[r²SCAN+rVV10] N,N'-diisopropylacetamidine adsorbed on bare Cu(111), coverage 0.67 per nm², intact: shortest interfacial N-Cu bond, adsorbate N to substrate Cu = 2.07 Å, maximum change in C–N bond length upon adsorption = 0.073 Å, maximum change in N–H bond length upon adsorption = 0.014 Å, largest C-C bond length change upon adsorption = -0.014 Å